First-principles data

According to rev-vdW-DF2, SiMe2Cl2 adsorbed on bare cubic TaN(100), distorted (coverage 0.65 per nm², intact) (remark: partly dissociated, with a bond stretched by over 18%; the thin slab distorts; the surface is metastable, as it has a lower form; at best metastable, as a reacted form is lower in r2SCAN+rVV10) has a shortest Cl-Ta bond length between adsorbate and surface of 2.54 Å.